Calculated properties

formula  space group  system  functional  remark  result
bare Cu(111)  -  O atom (in C10H14CuO4; bonded to C, and to Cu of the surface; one of 2 alike) of the adsorbed product of the step Cu(acac)2 → Cu(acac)* + acac*, coverage 1.14 per nm²  PBEsol ΔSCF on r2SCAN+rVV10 geometries  its lab check passed, but had no case like this; the product may have lower forms  binding energy of the O 1s photoemission line (zero at the Fermi level, calibrated using one measured line) 530.94 eV
(101) surface of α-cristobalite SiO2 with 4.9 Q³ silanols/nm²  -  band of the symmetric C-H stretch of CH3 bonded to N (6 modes per cell) at the reacting site after the step Ge-O-H* + Hf(NMe2)4 → Ge-O-Hf(NMe2)3* + HNMe2 (earlier: GeCl4 binds at O-H and loses Cl as HCl, then H2O replaces the grafted group's Cl with OH, releasing HCl (three times)), 1.6 nm² supercell  PBEsol  not checked against measurements; the product may have lower forms  IR intensity per cell with the field normal to the surface 76 km/mol
wurtzite ZnO  P63mc  interstitial Na, charge +1, no free-carrier scattering, 1e20 defects/cm³  r2SCAN + T-matrix and Boltzmann transport  this method missed its lab check on dopants that give free carriers; the defect's scattering is probably a little low  average rate of phonon scattering by defects at 1.5 THz 3.0 ns⁻¹; average rate of phonon scattering by defects at 2 THz 12 ns⁻¹; average rate of phonon scattering by defects at 3 THz 61 ns⁻¹; average rate of phonon scattering by defects at 4 THz 84 ns⁻¹
reduced-density amorphous InGaZnO4 (ρ = 5.24 g cm⁻³)  -  In atom (bonded to 6 O; 3.39 Å from the defect) at an O vacancy with one H 2.1 Å away (charge -1; as H on metal; the missing O was bonded to 2 Ga and 1 Zn; the metals nearest to the vacant site are Ga at 1.4 Å, Ga at 1.4 Å, Zn at 1.9 Å, Ga at 3.8 Å and In at 3.8 Å)  HSE06 on r2SCAN geometries  such values missed their lab check, which had only other elements; a learned potential made the glass; metals trap two of the electrons, and in HSE06 such forms are almost never as stable as charge +1  ¹¹⁵In quadrupolar coupling constant C_Q -134 MHz